{"compound": "clean GaN(10-10) slab", "system": "Al atom (bonded to 3 C, and to N of the surface) of intact adsorbed AlEt3, coverage 1.01 per nm²", "method": "HSE06 ΔSCF on r2SCAN+rVV10 geometries", "remark": "not checked against measurements; at best metastable, as a reacted form is lower", "Al 2p3/2 core-level shift relative to Al bonded to 3 C in gas-phase AlEt3 [eV]": -0.96}
{"compound": "bare Si0.5Ge0.5(100), with buckled dimers (p(2×2))", "system": "Al atom (bonded to 3 Cl, and to Ge of the surface) of intact adsorbed AlCl3, coverage 0.82 per nm²", "method": "r2SCAN ΔSCF on r2SCAN+rVV10 geometries", "remark": "not checked against measurements; one random arrangement of the alloy", "XPS chemical shift of Al 2p3/2 vs. Al bonded to 3 Cl in AlCl3(g) [eV]": -3.22, "Al 2p3/2 CLS in the initial-state approximation, relative to Al bonded to 3 Cl in an isolated AlCl3 molecule [eV]": -0.80, "electronic relaxation part of the aluminum 2p3/2 XPS shift, referenced to Al attached to 3 Cl in AlCl3 vapour [eV]": -2.42}
{"compound": "partially F-terminated AlN(0001) (three F to every four top Al atoms)", "system": "surface Al atom (bonded to 3 N, and to N of the adsorbate; 1.6 Å below the adsorbate-free surface's top heavy atom) beside intact adsorbed SiMe3(NMe2), coverage 1.00 per nm²", "method": "r2SCAN ΔSCF on r2SCAN+rVV10 geometries", "remark": "its lab check passed, but had no case like this; the slab has an unscreened polarization field; the slab's own field lowers the top's lines by roughly 0.55 eV against the substrate's; a bond of the surface opens", "Al 2p3/2 relative binding energy (substrate line set to zero) [eV]": 0.38, "initial-state contribution to the substrate-referenced aluminum 2p3/2 binding-energy shift [eV]": 0.34}
{"compound": "bare, unpassivated amorphous Al2O3", "system": "surface Al atom (bonded to 3 O, and to N of the adsorbate; 0.1 Å below the adsorbate-free surface's top heavy atom) beside intact adsorbed SiMe3(NMe2), coverage 0.90 per nm²", "method": "HSE06 ΔSCF on r2SCAN+rVV10 geometries", "remark": "its lab check passed, but had no case like this; one small patch, and a learned potential made the glass; at best metastable, as a reacted form is lower", "Al 2p3/2 relative binding energy (substrate line set to zero) [eV]": -0.99}
{"compound": "hydroxylated monoclinic HfO2(001), with 7.6 bridging OH per nm²", "system": "Al atom (in AlCl2; bonded to 2 Cl, and to 3 O of the surface) of reacted AlCl3 (split into AlCl2 (on Hf and O) and Cl (on Hf)), coverage 0.95 per nm²", "method": "r2SCAN ΔSCF on r2SCAN+rVV10 geometries", "remark": "not checked against measurements; other products may be lower", "XPS chemical shift of Al 2p3/2 vs. Al bonded to 3 Cl in AlCl3(g) [eV]": -2.98, "Al 2p3/2 CLS in the initial-state approximation, relative to Al bonded to 3 Cl in an isolated AlCl3 molecule [eV]": -1.72, "electronic relaxation part of the aluminum 2p3/2 XPS shift, referenced to Al attached to 3 Cl in AlCl3 vapour [eV]": -1.26}
{"compound": "bare Mo(110)", "system": "Al atom (in C3H11AlN; bonded to 2 H and N, and to 3 Mo of the surface) of reacted AlH3(NMe3) (split into C3H11AlN (on Mo) and H (on Mo)), coverage 0.89 per nm²", "method": "RPBE ΔSCF on r2SCAN+rVV10 geometries", "remark": "not checked against measurements; other products may be lower", "core-level Al 2p3/2 binding-energy shift (relative to Al bonded to 3 H and N in gaseous AlH3(NMe3), after adding the adsorbate-free surface's work function) [eV]": -1.01}
{"compound": "α-cristobalite SiO2(101) surface with 4.9 single silanol groups per nm²", "system": "Al atom (in C2H4Al; bonded to 2 C, and to 2 O of the surface) of the adsorbed product of the step O-AlEt2* → O-Al(CH2CH2)* + C2H6 (earlier: AlEt3 monomer binds at O-H and loses Et as C2H6), coverage 0.61 per nm²", "method": "HSE06 ΔSCF on r2SCAN+rVV10 geometries", "remark": "not checked against measurements; the product may have lower forms", "Al 2p3/2 core-level shift relative to Al bonded to 3 C in gas-phase AlEt3 [eV]": 0.35}
{"compound": "Si(100)-(2×1) with the dangling bond of every dimer atom saturated by one F", "system": "Al atom (in C4H10Al; bonded to 2 C, and to 2 F of the surface) of reacted AlEt3 (split into C4H10AlF (with F from the slab, on F) and C2H5 (on Si)), coverage 0.85 per nm²", "method": "r2SCAN ΔSCF on r2SCAN+rVV10 geometries", "remark": "not checked against measurements; other products may be lower", "Al 2p3/2 core-level shift relative to Al bonded to 3 C in gas-phase AlEt3 [eV]": 0.57, "initial-state part of the Al 2p3/2 shift (relative to Al bonded to 3 C in gaseous AlEt3) [eV]": 1.68, "final-state (screening) part of the Al 2p3/2 shift (relative to Al bonded to 3 C in gaseous AlEt3) [eV]": -1.11}
{"compound": "clean RuAl(110) slab", "system": "surface Al atom (bonded to 6 Ru and 4 Al, and to 2 C of the adsorbate; 0.2 Å below the adsorbate-free surface's top heavy atom) beside intact adsorbed (benzene)(1,3-cyclohexadiene)ruthenium, coverage 1.00 per nm²", "method": "PBEsol ΔSCF on r2SCAN+rVV10 geometries", "remark": "its lab check passed, but had no case like this; partly dissociated, with a bond stretched by over 18%; at best metastable, as a reacted form is lower", "Al 2p3/2 relative binding energy (substrate line set to zero) [eV]": 0.40}
{"compound": "half-monolayer (2×1) phase of O in triply coordinated sites on W(110)", "system": "Al atom (in C2H6Al; bonded to 2 C, and to 2 O of the surface) of the adsorbed product of the step AlMe3 → AlMe2* + Me*, coverage 0.88 per nm²", "method": "RPBE ΔSCF on r2SCAN+rVV10 geometries", "remark": "not checked against measurements; the product may have lower forms", "core-level Al 2p3/2 binding-energy shift (relative to Al bonded to 3 C in gaseous AlMe3, after adding the adsorbate-free surface's work function) [eV]": -1.01}
{"compound": "amorphous InGaZnO4 with 6.9 OH per nm²", "system": "Al atom (in C2H6AlO; bonded to O and C, and to 2 O of the surface) of the adsorbed product of the step O-AlEt2* + H2O → O-AlEt(OH)* + C2H6 (earlier: AlEt3 monomer binds at O-H and loses Et as C2H6), coverage 0.86 per nm²", "method": "HSE06 ΔSCF on r2SCAN+rVV10 geometries", "remark": "not checked against measurements; one small patch, and a learned potential made the glass; the surface is metastable, as it has a lower form; the product may have lower forms", "Al 2p3/2 core-level shift relative to Al bonded to 3 C in gas-phase AlEt3 [eV]": -1.10}
{"compound": "a-Ta2O5 (4.7 OH/nm²)", "system": "Al atom (in AlCl; bonded to Cl, and to 3 O of the surface) of the adsorbed product of the step O-H* + O-AlMeCl* → (O)2AlCl* + CH4 (earlier: AlMe2Cl monomer binds at O-H and loses Me as CH4), coverage 0.79 per nm²", "method": "HSE06 ΔSCF on r2SCAN+rVV10 geometries", "remark": "not checked against measurements; one small patch, and a learned potential made the glass; the surface is metastable, as it has a lower form; the product may have lower forms", "Al 2p3/2 XPS chemical shift vs. gas-phase Al(CH3)2Cl (its Al bonded to 2 C and Cl) [eV]": -1.17}